Calculated properties

Calculations on interstitial molecular O<sub>2</sub> in amorphous gallium zinc oxide (Ga:Zn = 1:1) with r2SCAN meta-GGA (remark: a learned potential made the glass; not checked against measurements; it may sooner change its charge at most sites; a lower hop is often missed; one hop doesn't show how mobile it is) yield a standard deviation σ over sites neighbouring voids of the smallest energy barrier for O<sub>2</sub> to reach another site in one jump in the 0 charge state of 0.45 eV.

With r2SCAN meta-GGA, we obtain for interstitial N<sub>2</sub> in low-density a-InGaZnO<sub>4</sub> (5.53 g/cm³) (remark: a learned potential made the glass; not checked against measurements; a lower hop is often missed; one hop doesn't show how mobile it is) a standard deviation σ over sites neighbouring voids of the smallest energy barrier for N<sub>2</sub> to reach another site in one jump in the 0 charge state of 0.95 eV.